formula  symmetry  case  theory  remark  result
4H-SiC  P63mc  interstitial Ir, 4H polytype, charge 0, spin 1/2, about C1 symmetry, nucleus: C with 4 Si at 1.82 to 2.06 Å and 1 Ir at 2.15 Å, 3.36 Å from the atom with the most spin  DFT-HSE06  -  isotropic ¹³C hyperfine coupling a 1.24 MHz; axial ¹³C hyperfine coupling b (A∥ = a + 2b) 6.35 MHz; net spin on the atom (in its Voronoi cell) 0.062 electrons; net s spin on the atom (in its PAW sphere) 0.001 electrons; net p spin on the atom (in its PAW sphere) 0.030 electrons
cubic diamond (C)  -  substitutional Pt atom, charge -2, spin 1, about C3v symmetry, nucleus: C with 4 C at 1.54 to 1.57 Å, 2.91 Å from the atom with the most spin, mean of 6 alike  PBEsol on HSE06 geometries  the ground state is unsure  isotropic ¹³C hyperfine coupling a 8.61 MHz; axial ¹³C hyperfine coupling b (A∥ = a + 2b) 0.52 MHz; net spin on the atom (in its Voronoi cell) 0.014 electrons